r2SCAN predicts that NbPd4Zn5 (P4/mmm) has a shear modulus of 50.4 GPa, a Young's modulus of 137 GPa, a Poisson ratio of 0.36, a density of 9.80 g/cm³, a hydrostatic bulk modulus of 159 GPa and a universal anisotropy index of 3.9.
r2SCAN predicts that SrCoSi2 (Cmcm) has a volume of 18.1 Å³ per atom.
r2SCAN predicts that Sc2RhPtAl4 (Amm2) has a mean Bader basin volume (Sc) of 11.6 Å³, a mean Bader basin volume (Rh) of 33.0 Å³, a mean Bader basin volume (Pt) of 35.0 Å³ and a mean Bader basin volume (Al) of 11.6 Å³.
r2SCAN gives Ba3Zn2Ga4 (P-6m2) a net magnetic moment of 0.01 μB per atom.
r2SCAN+SOC predicts that GeV4Se4S4 (F-43m) has an orbital moments (spins along c, V) of -0.018 μB and an orbital moments (spins along a, V) of -0.021 μB.
r2SCAN predicts that Tl3Mg2US6 (C2/m) has a largest spin moment within a sphere of 1.23 μB.
r2SCAN predicts that Ba2YPd4Sn3 (P-4m2) has an absorption of a small sphere in water (400 to 700 nm) of 26 μm²/μm³ and an absorption of a small sphere in water (700 to 1350 nm) of 7.7 μm²/μm³.
r2SCAN predicts that K9Sm3Si12O32F2 (P-1) has a hole mass (at 3° from a) of 2.8 m_e and a hole mass (at 4° from the normal to the ac plane) of 38 m_e.
r2SCAN predicts that CdGeAsP (I2_12_12_1) has an electrons per atom (filled shells, Cd 4d) of 10, a band centre from the valence band top (filled shells, Cd 4d) of -8.55 eV, an electrons per atom (filled shells, Ge 4s) of 1.3, a band centre from the valence band top (filled shells, Ge 4s) of -9.76 eV, an electrons per atom (filled shells, Ge 4p) of 2.4 and an electrons per atom (filled shells, As 4s) of 1.7.
r2SCAN gives IrPdPt (C2/m) a resistivity times mean free path along worst axis of 10.4 ×10⁻¹⁶ Ω m².
r2SCAN gives AgCdCr4Se8 (F-43m) an elastic constant (C11) of 91.8 GPa, an elastic constant (C12) of 61.5 GPa and an elastic constant (C44) of 20.8 GPa.
r2SCAN predicts that Y3RhPt2InSn2 (Amm2) has a formation energy of -1.11 eV per atom.
r2SCAN predicts that TaNb4B6 (Cmmm) has a shear modulus of 215 GPa, a Young's modulus of 516 GPa, a Poisson ratio of 0.20, a density of 8.66 g/cm³, a hydrostatic bulk modulus of 284 GPa and a universal anisotropy index of 0.09.
r2SCAN+rVV10 predicts that Sr2PaScSb4 (P2/m) has an electrons per atom (filled shells, Pa 6d) of 3.0, an electrons per atom (filled shells, Pa 5f) of 1.6, a band centre from the valence band top (filled shells, Pa 5f) of -0.85 eV, an electrons per atom (filled shells, Sc 3d) of 1.7, a band centre from the valence band top (filled shells, Sc 3d) of -1.48 eV and an electrons per atom (filled shells, Sb 5s) of 1.6.
r2SCAN gives Ba5SrMg6 (Immm) a bulk modulus of 17 GPa.
r2SCAN predicts that Sc2Rh3Pt3 (Pmmm) has a wavelength (dip in reflectance) of 540 nm and a reflectance (dip in reflectance) of 47 %.
r2SCAN predicts that Nb2V4W5 (P-1) has a plasma frequency of 5.36 eV, a rms Fermi velocity of 4.39 ×10⁵ m/s, a resistivity times mean free path of 8.55 ×10⁻¹⁶ Ω m², a lowest plasma frequency of 4.89 eV, a highest plasma frequency of 5.79 eV and a resistivity times mean free path along best axis of 7.06 ×10⁻¹⁶ Ω m².
r2SCAN+rVV10 predicts that SnSbTe2 (P4/mmm) has a states at Fermi level with spin-orbit coupling of 0.57 per eV per atom.
HSE06 predicts that Al7Se10 (R32) has a calculated band gap of 3.05 eV.
HSE06 gives CuReBr6 (C2/m) a calculated band gap of 0.43 eV.
r2SCAN predicts that Ca3Pt9SiB2 (P-3m1) has a mean Bader basin volume (Ca) of 12.2 Å³, a mean Bader basin volume (Pt) of 21.5 Å³, a mean Bader basin volume (Si) of 10.6 Å³ and a mean Bader basin volume (B) of 5.7 Å³.
r2SCAN+rVV10 predicts that Li2Ba2ThS5 (C2/m) has an electron density of states mass of 0.64 m_e, an effective density of conduction states at 300 K of 1.3e+19 per cm³, a distance to the next conduction band of 1.02 eV, a hole mass of 1.0 m_e, a hole density of states mass of 2.0 m_e and an effective density of valence states at 300 K of 6.9e+19 per cm³.
r2SCAN+rVV10 gives C12H12N4O2S (P-1) an electrons per atom (filled shells, C 2p) of 2.8, a band centre from the valence band top (filled shells, C 2p) of -4.82 eV, an electrons per atom (filled shells, H 1s) of 0.7, a band centre from the valence band top (filled shells, H 1s) of -5.40 eV, an electrons per atom (filled shells, O 2p) of 4.4 and a band centre from the valence band top (filled shells, O 2p) of -3.47 eV.
r2SCAN predicts that Ac2UAs2N2 (C2/m) has a mean electron effective mass of 1.60 electron masses.